Calculated properties

With r²SCAN molecular dynamics, we obtain for one impact of a neutral 25 eV Xe atom on clean Si(100)-p(2×2) asymmetric-dimer surface after addition of 10.2 Cl/nm² (vertical incidence, aimed 0.1 Å from the highest Si, line passing 1.85 Å from an Cl at z = +1.0 Å and 0.10 Å from an Si at z = 0 (z up from the top), slab 0 K, depth below the host's top atom, negative above) (remark: one trajectory, not a mean) a ΔE_pot(t = 69.9 fs) of 10.90 eV, a ΔE_pot(t = 111.8 fs) of 12.06 eV, a ΔE_pot(t = 195.8 fs) of 16.64 eV, a ΔE_pot(t = 279.8 fs) of 14.27 eV, a ΔE_pot(t = 405.8 fs) of 10.68 eV and a ΔE_pot(t = 489.8 fs) of 11.28 eV.